First-principles data

According to GGA-PBE, Sr3Fe4Pb4 in Immm, No. 71 has a largest spin moment on one atom of 2.770 μB. At the r²SCAN level, LaTiAl2O6 in P4/mmm, No. 123 shows a density of states within about 0.2 eV of the Fermi level of 0.137 states/eV per atom, a spin polarisation near the Fermi level of 100 % and a largest spin moment on one atom of 1.044 μB. According to PBE+rVV10L, WMo3S2Se6 in P3m1 (remark: doubtful: it includes the strain energy of another functional's geometry) has a formation energy of -0.7 eV/atom. According to GGA-PBEsol, MgZn3O4 in P3m1, No. 156 (+1.5% strain applied along the [0001] axis) has a lattice constant a of 3.236 Å, a lattice constant c of 10.52 Å, a density of 4.951 g/cm³, a mean distance to the nearest neighbour of 1.976 Å, a shortest distance from O to its first shell of neighbours of 1.964 Å and a longest distance from O to its first shell of neighbours of 1.991 Å.